We ran r2SCAN+rVV10 on F-43m ZnSe(110) on P21/c LaTaO4(100) and found that its ideal work of separation (W_sep) is 0.758 J/m^2, its shortest interatomic distance across the interface is 2.02 Å and its interface dipole potential is 1.79 eV.

When a Ba3In2O6(001)/tetragonal ZrO2(001) heterostructure is calculated with r2SCAN+rVV10 with HSE06 band edges, the VBO (film − the substrate) is 1.63 eV and the CBO (film − the substrate) is -1.95 eV.

We ran r2SCAN meta-GGA on tetragonal Sc4CN3 [#123] and found that its ΔEf is -1.7 eV per atom.

When rhombohedral Co3Si6H [#166] is calculated with r2SCAN meta-GGA, the atomic volume is 13 A^3/atom.

When KI(110) deposited on rhombohedral GeTe(11-20) is calculated with r2SCAN+rVV10, the ideal work of separation (W_sep) is 0.234 J/m^2, the shortest interatomic distance across the interface is 3.16 Å and the interface dipole potential is -0.620 eV.

We ran r2SCAN+rVV10 on ScZr8Bi [Cmmm] and found that its ΔEf is -0.1 eV per atom.

When SrS(100) deposited on LaYO3(001) is calculated with r2SCAN+rVV10, the ideal work of separation (W_sep) is 0.762 J/m^2, the shortest interatomic distance across the interface is 2.42 Å and the interface dipole potential is -0.728 eV.

We ran r2SCAN+rVV10 on Pb(111) deposited on YGa2(0001) and found that its ideal work of separation (W_sep) is 1.89 J/m^2, its shortest interatomic distance across the interface is 3.08 Å and its work function difference (film minus the substrate) is 0.0103 eV.

When tetragonal W4VB3 [#140] is calculated with r2SCAN meta-GGA, the magnetic moment per atom is 0.0 μB per atom.

When Au(100) deposited on Sc2S3(001) is calculated with r2SCAN+rVV10, the shortest interatomic distance across the interface is 2.51 Å and the interface dipole potential is 0.757 eV.

When a MgI2(0001)/rhombohedral MoS2(0001) heterostructure is calculated with r2SCAN+rVV10 with HSE06 band edges, the VBO (film − the substrate) is -1.08 eV and the CBO (film − the substrate) is 1.65 eV.

When tetragonal Ta2CuNa3Sb2O12 [#86] is calculated with r2SCAN meta-GGA, the shear elastic modulus is 106 GPa and the E is 262 GPa.

We ran r2SCAN+rVV10 on NbC(100) deposited on Pa(110), lattice match 2 and found that its ideal work of separation (W_sep) is 2.66 J/m^2, its shortest interatomic distance across the interface is 2.37 Å and its work function difference (film minus the substrate) is 0.113 eV.

When Ca(100) deposited on BaO(100) is calculated with r2SCAN+rVV10, the shortest interatomic distance across the interface is 2.28 Å and the interface dipole potential is 1.96 eV.

We ran HSE06 with r2SCAN's spin-orbit shift on the MgAl2S4/PtO2 vdW heterojunction and found that its theoretical energy gap of the bottom layer is 3.43 eV and its theoretical energy gap of the top layer is 3.02 eV.

We ran r2SCAN+rVV10 on TaS2(0001) deposited on Mn2Au(001) and found that its ideal work of separation (W_sep) is 2.08 J/m^2, its shortest interatomic distance across the interface is 2.26 Å and its work function difference (film minus the substrate) is 2.12 eV.

When F-43m ZnSe(110) on Pnma YScO3(001) is calculated with r2SCAN+rVV10, the ideal work of separation (W_sep) is 1.30 J/m^2, the shortest interatomic distance across the interface is 1.95 Å and the interface dipole potential is 0.883 eV.

When the WTeS/PtSeS vdW heterojunction is calculated with r2SCAN+rVV10 with HSE06 band edges, the CBO (top layer − the bottom layer) is 0.214 eV.

When rhombohedral AlNb2ZrC2 [#166] is calculated with r2SCAN meta-GGA, the shear elastic modulus is 135 GPa and the E is 328 GPa.

When Cd6OS5 [P-4m2] is calculated with r2SCAN+rVV10, the magnetic moment per atom is 0.0 μB per atom.

When a MgO(100)/NiO(100) heterostructure is calculated with r2SCAN+rVV10 with HSE06 band edges, the VBO (film − the substrate) is -1.21 eV and the CBO (film − the substrate) is 0.856 eV.

We ran r2SCAN+rVV10 on F-43m CdSe(110) on F-43m InAs(110) and found that its ideal work of separation (W_sep) is 1.14 J/m^2, its shortest interatomic distance across the interface is 2.60 Å and its interface dipole potential is 0.227 eV.

We ran r2SCAN meta-GGA on trigonal Mg4Bi2O9 [#165] and found that its atomic volume is 11 A^3/atom.

We ran r2SCAN meta-GGA on orthorhombic BeKAs [#62] and found that its volumetric mass density is 2.79 g/cm^3, its ΔE vs. competing phases is -105 meV atom⁻¹ and its E_coh is 3.07 eV per atom.

We ran r2SCAN+rVV10 with HSE06 band edges on CdCl2(0001) contacted by Ru(10-10) (remark: this method failed a lab check: a barrier's change between two metals on one substrate) and found that its n-type barrier height is 1.07 eV and its p-type barrier height is 3.79 eV.

We ran r2SCAN+rVV10 on Pt(111) deposited on InF3(01-12), lattice match 2 and found that its shortest interatomic distance across the interface is 2.05 Å and its interface dipole potential is -1.40 eV.

When P42/nmc ZrO2(001) on Fm-3m LiCl(100) is calculated with r2SCAN+rVV10 with HSE06 band edges, the VBO (film − the substrate) is -0.258 eV and the CBO (film − the substrate) is -2.46 eV.

When Li3Sb(100) contacted by Ni3C(10-14), lattice match 3 is calculated with r2SCAN+rVV10 with HSE06 band edges (remark: this method failed a lab check: a barrier's change between two metals on one substrate), the n-type barrier height is 0.732 eV and the p-type barrier height is 0.297 eV.

When tetragonal InPd5Te2 [#139] is calculated with r2SCAN meta-GGA, the atomic volume is 21 A^3/atom.

We ran r2SCAN+rVV10 on V3B2(100) deposited on tetragonal GeO2(100), lattice match 2 and found that its shortest interatomic distance across the interface is 1.40 Å and its interface dipole potential is -2.06 eV.

Experiment gives AlTi3 (P63/mmc) a band gap of 0 eV (metallic, no gap). When L12 AlTi3 [#221] is calculated with r2SCAN meta-GGA, the theoretical VBM–CBM gap is 0.0 eV.

When rhombohedral MoS2(0001) contacted by In(101) is calculated with r2SCAN+rVV10 with HSE06 band edges (remark: this method failed a lab check: a barrier's change between two metals on one substrate), the n-type barrier height is 0.364 eV and the p-type barrier height is 1.05 eV.